DFT results

- isolated neutral Se–Rb atom pair, spin-polarized (unrestricted), lowest state found: scalar-relativistic r2SCAN ⟨S**2⟩ at r = 1.3 Å 0.75, ⟨S**2⟩ at r = 1.4 Å 0.75, ⟨S**2⟩ at r = 1.5 Å 0.75, ⟨S**2⟩ at r = 1.6 Å 0.75, ⟨S**2⟩ at r = 1.8 Å 0.75, ⟨S**2⟩ at r = 2 Å 0.75
- isolated neutral Ar–Y atom pair, spin-polarized (unrestricted), lowest state found: scalar-relativistic r2SCAN ⟨S**2⟩ at r = 3.25 Å 1.22, ⟨S**2⟩ at r = 3.5 Å 1.21
- an isolated pair of neutral Be and Bi atoms, lowest electronic state found, spin-unrestricted: scalar-relativistic r2SCAN ⟨S**2⟩ at r = 0.15 Å 0.75, ⟨S**2⟩ at r = 0.2 Å 0.75, ⟨S**2⟩ at r = 0.25 Å 0.75, ⟨S**2⟩ at r = 0.3 Å 0.75, ⟨S**2⟩ at r = 0.35 Å 0.75, ⟨S**2⟩ at r = 0.4 Å 0.75
- isolated neutral Li–Si atom pair, spin-polarized (unrestricted), lowest state found: scalar-relativistic r2SCAN ⟨S**2⟩ at r = 0.05 Å 0.76, ⟨S**2⟩ at r = 0.07 Å 0.76, ⟨S**2⟩ at r = 0.1 Å 0.76, ⟨S**2⟩ at r = 0.125 Å 0.76, ⟨S**2⟩ at r = 0.15 Å 0.76, ⟨S**2⟩ at r = 0.2 Å 0.76
- isolated neutral Ar–Ca atom pair, spin-polarized (unrestricted), lowest state found: scalar-relativistic r2SCAN ⟨S**2⟩ at r = 3 Å 0.00, ⟨S**2⟩ at r = 3.25 Å 0.00, ⟨S**2⟩ at r = 3.5 Å 0.00, ⟨S**2⟩ at r = 3.75 Å 0.00, ⟨S**2⟩ at r = 4 Å 0.00
- an isolated pair of neutral Na and As atoms, lowest electronic state found, spin-unrestricted: scalar-relativistic r2SCAN ⟨S**2⟩ at r = 1.1 Å 0.00, ⟨S**2⟩ at r = 1.2 Å 0.00, ⟨S**2⟩ at r = 1.3 Å 0.00, ⟨S**2⟩ at r = 1.4 Å 0.00, ⟨S**2⟩ at r = 1.5 Å 0.00, ⟨S**2⟩ at r = 1.6 Å 2.01
- isolated neutral Rh–Te atom pair, spin-polarized (unrestricted), lowest state found: scalar-relativistic r2SCAN ⟨S**2⟩ at r = 1.4 Å 3.76, ⟨S**2⟩ at r = 1.5 Å 0.76, ⟨S**2⟩ at r = 1.6 Å 0.76, ⟨S**2⟩ at r = 1.8 Å 0.76, ⟨S**2⟩ at r = 2 Å 3.76, ⟨S**2⟩ at r = 2.2 Å 3.77
- isolated neutral He–Cr atom pair, spin-polarized (unrestricted), lowest state found: scalar-relativistic r2SCAN ⟨S**2⟩ at r = 0.6 Å 0.00, ⟨S**2⟩ at r = 0.7 Å 6.02, ⟨S**2⟩ at r = 0.8 Å 6.03, ⟨S**2⟩ at r = 0.9 Å 6.05, ⟨S**2⟩ at r = 1 Å 6.10, ⟨S**2⟩ at r = 1.1 Å 6.19
- isolated neutral Tl–Bi atom pair, spin-polarized (unrestricted), lowest state found: scalar-relativistic r2SCAN ⟨S**2⟩ at r = 1 Å 0.00, ⟨S**2⟩ at r = 1.1 Å 0.00, ⟨S**2⟩ at r = 1.2 Å 0.00, ⟨S**2⟩ at r = 1.3 Å 0.00, ⟨S**2⟩ at r = 1.4 Å 0.00, ⟨S**2⟩ at r = 1.5 Å 0.00
- isolated neutral Ca–As atom pair, spin-polarized (unrestricted), lowest state found: scalar-relativistic r2SCAN ⟨S**2⟩ at r = 1.1 Å 0.75, ⟨S**2⟩ at r = 1.2 Å 0.75, ⟨S**2⟩ at r = 1.3 Å 0.75, ⟨S**2⟩ at r = 1.4 Å 0.75, ⟨S**2⟩ at r = 1.5 Å 0.75, ⟨S**2⟩ at r = 1.6 Å 0.75
- isolated neutral Cs–La atom pair, spin-polarized (unrestricted), lowest state found: scalar-relativistic r2SCAN ⟨S**2⟩ at r = 2.4 Å 2.47, ⟨S**2⟩ at r = 2.6 Å 2.47, ⟨S**2⟩ at r = 2.8 Å 6.01, ⟨S**2⟩ at r = 3 Å 6.01, ⟨S**2⟩ at r = 3.25 Å 2.30
- isolated neutral Sc–Kr atom pair, spin-polarized (unrestricted), lowest state found: scalar-relativistic r2SCAN ⟨S**2⟩ at r = 1.2 Å 3.76, ⟨S**2⟩ at r = 1.3 Å 0.76, ⟨S**2⟩ at r = 1.4 Å 0.76, ⟨S**2⟩ at r = 1.5 Å 0.76, ⟨S**2⟩ at r = 1.6 Å 0.77, ⟨S**2⟩ at r = 1.8 Å 0.80
- isolated neutral Mn–Hg atom pair, spin-polarized (unrestricted), lowest state found: scalar-relativistic r2SCAN ⟨S**2⟩ at r = 1.3 Å 8.76, ⟨S**2⟩ at r = 1.4 Å 8.76, ⟨S**2⟩ at r = 1.5 Å 15.76, ⟨S**2⟩ at r = 1.6 Å 9.25, ⟨S**2⟩ at r = 1.8 Å 9.11, ⟨S**2⟩ at r = 2 Å 9.08
- isolated neutral Na–P atom pair, spin-polarized (unrestricted), lowest state found: scalar-relativistic r2SCAN ⟨S**2⟩ at r = 1.4 Å 0.00, ⟨S**2⟩ at r = 1.5 Å 0.00, ⟨S**2⟩ at r = 1.6 Å 2.01, ⟨S**2⟩ at r = 1.8 Å 2.01, ⟨S**2⟩ at r = 2 Å 2.01, ⟨S**2⟩ at r = 2.2 Å 2.02
- an isolated pair of neutral V and Y atoms, lowest electronic state found, spin-unrestricted: scalar-relativistic r2SCAN ⟨S**2⟩ at r = 0.6 Å 0.00, ⟨S**2⟩ at r = 0.7 Å 0.00, ⟨S**2⟩ at r = 0.8 Å 0.00, ⟨S**2⟩ at r = 0.9 Å 0.00, ⟨S**2⟩ at r = 1 Å 2.00, ⟨S**2⟩ at r = 1.1 Å 2.00
- isolated neutral F–Hg atom pair, spin-polarized (unrestricted), lowest state found: scalar-relativistic r2SCAN ⟨S**2⟩ at r = 0.6 Å 0.76, ⟨S**2⟩ at r = 0.7 Å 0.75, ⟨S**2⟩ at r = 0.8 Å 0.76, ⟨S**2⟩ at r = 0.9 Å 0.76, ⟨S**2⟩ at r = 1 Å 0.75, ⟨S**2⟩ at r = 1.1 Å 0.75
- isolated neutral Mn–Zr atom pair, spin-polarized (unrestricted), lowest state found: scalar-relativistic r2SCAN ⟨S**2⟩ at r = 2 Å 2.65
- an isolated pair of neutral F and Ru atoms, lowest electronic state found, spin-unrestricted: scalar-relativistic r2SCAN ⟨S**2⟩ at r = 1.1 Å 0.76, ⟨S**2⟩ at r = 1.2 Å 3.75, ⟨S**2⟩ at r = 1.3 Å 3.75, ⟨S**2⟩ at r = 1.4 Å 3.75, ⟨S**2⟩ at r = 1.5 Å 3.75, ⟨S**2⟩ at r = 1.6 Å 3.76
- isolated neutral Cu–Rb atom pair, spin-polarized (unrestricted), lowest state found: scalar-relativistic r2SCAN ⟨S**2⟩ at r = 0.25 Å 0.00, ⟨S**2⟩ at r = 0.3 Å 2.01, ⟨S**2⟩ at r = 0.35 Å 2.01, ⟨S**2⟩ at r = 0.4 Å 2.01, ⟨S**2⟩ at r = 0.45 Å 2.01, ⟨S**2⟩ at r = 0.5 Å 2.01
- an isolated pair of neutral Sc and Ba atoms, lowest electronic state found, spin-unrestricted: scalar-relativistic r2SCAN ⟨S**2⟩ at r = 0.6 Å 3.76, ⟨S**2⟩ at r = 0.7 Å 0.75, ⟨S**2⟩ at r = 0.8 Å 0.75, ⟨S**2⟩ at r = 0.9 Å 0.76, ⟨S**2⟩ at r = 1 Å 3.76, ⟨S**2⟩ at r = 1.1 Å 3.76
- an isolated pair of neutral Kr and Re atoms, lowest electronic state found, spin-unrestricted: scalar-relativistic r2SCAN ⟨S**2⟩ at r = 2.4 Å 8.78, ⟨S**2⟩ at r = 2.6 Å 8.79, ⟨S**2⟩ at r = 2.8 Å 8.79, ⟨S**2⟩ at r = 3 Å 8.79, ⟨S**2⟩ at r = 3.25 Å 8.79, ⟨S**2⟩ at r = 3.5 Å 8.79
- isolated neutral Ge–Tc atom pair, spin-polarized (unrestricted), lowest state found: scalar-relativistic r2SCAN ⟨S**2⟩ at r = 1.3 Å 1.09, ⟨S**2⟩ at r = 1.4 Å 1.14, ⟨S**2⟩ at r = 1.5 Å 1.27, ⟨S**2⟩ at r = 1.6 Å 3.79, ⟨S**2⟩ at r = 1.8 Å 3.84, ⟨S**2⟩ at r = 2 Å 3.98
- isolated neutral Al–Mo atom pair, spin-polarized (unrestricted), lowest state found: scalar-relativistic r2SCAN ⟨S**2⟩ at r = 0.5 Å 0.78, ⟨S**2⟩ at r = 0.6 Å 0.77, ⟨S**2⟩ at r = 0.7 Å 1.11, ⟨S**2⟩ at r = 0.8 Å 0.80, ⟨S**2⟩ at r = 0.9 Å 0.77, ⟨S**2⟩ at r = 1 Å 0.76
- isolated neutral Ni–Zn atom pair, spin-polarized (unrestricted), lowest state found: scalar-relativistic r2SCAN ⟨S**2⟩ at r = 0.25 Å 2.02, ⟨S**2⟩ at r = 0.3 Å 2.00, ⟨S**2⟩ at r = 0.35 Å 0.00, ⟨S**2⟩ at r = 0.4 Å 0.00, ⟨S**2⟩ at r = 0.45 Å 0.00, ⟨S**2⟩ at r = 0.5 Å 0.00
- isolated neutral Zn–Y atom pair, spin-polarized (unrestricted), lowest state found: scalar-relativistic r2SCAN ⟨S**2⟩ at r = 1.2 Å 3.77, ⟨S**2⟩ at r = 1.3 Å 3.76, ⟨S**2⟩ at r = 1.4 Å 3.76, ⟨S**2⟩ at r = 1.5 Å 3.76, ⟨S**2⟩ at r = 1.6 Å 3.76, ⟨S**2⟩ at r = 1.8 Å 3.76
- isolated neutral Ti–Re atom pair, spin-polarized (unrestricted), lowest state found: scalar-relativistic r2SCAN ⟨S**2⟩ at r = 0.7 Å 0.75, ⟨S**2⟩ at r = 0.8 Å 0.75, ⟨S**2⟩ at r = 0.9 Å 0.75, ⟨S**2⟩ at r = 1 Å 0.75, ⟨S**2⟩ at r = 1.1 Å 0.75, ⟨S**2⟩ at r = 1.2 Å 0.75
- isolated neutral He–Br atom pair, spin-polarized (unrestricted), lowest state found: scalar-relativistic r2SCAN ⟨S**2⟩ at r = 1.3 Å 0.75, ⟨S**2⟩ at r = 1.4 Å 0.75, ⟨S**2⟩ at r = 1.5 Å 0.75, ⟨S**2⟩ at r = 1.6 Å 0.75, ⟨S**2⟩ at r = 1.8 Å 0.75, ⟨S**2⟩ at r = 2 Å 0.75
- isolated neutral Na–Se atom pair, spin-polarized (unrestricted), lowest state found: scalar-relativistic r2SCAN ⟨S**2⟩ at r = 1.8 Å 0.75, ⟨S**2⟩ at r = 2 Å 0.76, ⟨S**2⟩ at r = 2.2 Å 0.76
- isolated neutral Ca–Ag atom pair, spin-polarized (unrestricted), lowest state found: scalar-relativistic r2SCAN ⟨S**2⟩ at r = 2 Å 0.76, ⟨S**2⟩ at r = 2.2 Å 0.76, ⟨S**2⟩ at r = 2.4 Å 0.76
- an isolated pair of neutral Ba and Os atoms, lowest electronic state found, spin-unrestricted: scalar-relativistic r2SCAN ⟨S**2⟩ at r = 0.9 Å 2.00, ⟨S**2⟩ at r = 1 Å 0.12, ⟨S**2⟩ at r = 1.1 Å 0.00, ⟨S**2⟩ at r = 1.2 Å 0.00, ⟨S**2⟩ at r = 1.3 Å 0.00, ⟨S**2⟩ at r = 1.4 Å 0.00
- isolated neutral As–Rh atom pair, spin-polarized (unrestricted), lowest state found: scalar-relativistic r2SCAN ⟨S**2⟩ at r = 1.3 Å 0.00, ⟨S**2⟩ at r = 1.4 Å 0.00, ⟨S**2⟩ at r = 1.5 Å 0.00, ⟨S**2⟩ at r = 1.6 Å 0.00, ⟨S**2⟩ at r = 1.8 Å 0.00, ⟨S**2⟩ at r = 2 Å 0.00
- isolated neutral Li–Tc atom pair, spin-polarized (unrestricted), lowest state found: scalar-relativistic r2SCAN ⟨S**2⟩ at r = 0.35 Å 2.00, ⟨S**2⟩ at r = 0.4 Å 2.00, ⟨S**2⟩ at r = 0.45 Å 2.01, ⟨S**2⟩ at r = 0.5 Å 2.02, ⟨S**2⟩ at r = 0.6 Å 2.02, ⟨S**2⟩ at r = 0.7 Å 2.02